DFT results

PBEsol run on MoWSi4 (P2, #3), +3% [100] uniaxial strain finished: E_strained − E_unstrained = 13.55 meV per atom, tension-positive uniaxial stress = 10.63 GPa
r2SCAN run on Cu3InO2 (R-3m, #166), under biaxial strain of +3.6% in the (0001) plane, other dimensions fixed finished: E_strained − E_unstrained = 13.32 meV per atom, mean biaxial stress (tension positive) = 3.707 GPa
MACE-MPA-0 (machine-learned potential) run on chromium gallium carbide MAX phase (P63/mmc, #194), -3% [1-100] uniaxial strain finished: E_strained − E_unstrained = 8.533 meV per atom, tension-positive uniaxial stress = -8.063 GPa
PBE+D3(BJ) run on Sn4GeS5Se5 (P3m1, #156), -2% [11-20] uniaxial strain finished: E_strained − E_unstrained = 2.979 meV per atom, tension-positive uniaxial stress = -2.032 GPa
SevenNet-l3i5 (machine-learned potential) run on In9ScLa2 (P-3m1, #164), under biaxial strain of +3% in the (0001) plane, other dimensions fixed finished: E_strained − E_unstrained = 13.60 meV per atom, mean biaxial stress (tension positive) = 2.564 GPa
PET-MAD-S 1.6 (machine-learned potential) run on RuZrHf2N4 (Pmmm, #47), under biaxial strain of +1.6% in the (001) plane, other dimensions fixed finished: E_strained − E_unstrained = 9.917 meV per atom, mean biaxial stress (tension positive) = 8.570 GPa
MACE-MPA-0 (machine-learned potential) run on breithauptite (NiSb) (P63/mmc), +2% uniaxial strain along [0001] finished: E_strained − E_unstrained = 3.074 meV per atom, tension-positive uniaxial stress = 2.696 GPa
LDA run on GaIn3Te4 (P3m1, #156), (0001) in-plane biaxial strain of -1% finished: E_strained − E_unstrained = 1.486 meV per atom, mean biaxial stress (tension positive) = -0.747 GPa